DFT results

CrIn₂Ni₁₂V (space group No. 139) | PBEsol+DMFT | largest lasting moment of a d shell in the paramagnet 2.055 μB | largest instantaneous moment of a d shell 2.809 μB
C₂N₄O₄Se₃ (space group No. 15), constrained to the C₂N₄O₄S₃ lattice | HSE06+D3(BJ) | calculated band gap 1.73 eV
AlHf₂Nb (space group No. 63) | rev-vdW-DF2 (remark: doubtful: it includes the strain energy of another functional's geometry) | energy of formation -0.22 eV/atom
Ta₂Ti (space group No. 194) | HSE | density of states within about 0.4 eV of the Fermi level 1.441 states/eV per atom
NTi₂Zn MAX phase | WC | calculated band gap 0.00 eV
Cl₂CrF₄La (space group No. 139), antiferromagnetic order between adjacent (110) planes | HSE | net moment 0.00 μB/atom
Co3Ge2 (space group P4/mmm) | PBEsol+DMFT | largest lasting moment of a d shell in the paramagnet 1.665 μB | largest instantaneous moment of a d shell 1.886 μB
Cl₆NiSr (space group No. 148) | HSE | bulk modulus 22 GPa
PV₂ (space group No. 62) | PET-OMat-S (machine-learned potential) | energy of formation -0.80 eV/atom
RbCeS2 (space group R-3m), +2.25% shear strain between [11-20] and [0001] | r2SCAN+SOC | net moment 0.25 μB/atom
Pd₃Pt₃V₂ (space group No. 47), constrained to the Nb₂Pd₃Pt₃ lattice | r²SCAN | net moment 0.30 μB/atom
Ca₂Lu₃O₈Sc (space group No. 8) | HSE | calculated band gap 4.68 eV